Simulation summary

Nb6Mg3O11 (space group P-3m1), 600 K
functional: r²SCAN
κ_lat (a axis): 8.4 W m-1 K-1
lattice thermal conductivity along the b axis: 8.4 W m-1 K-1
κph ∥ c: 7.0 W m-1 K-1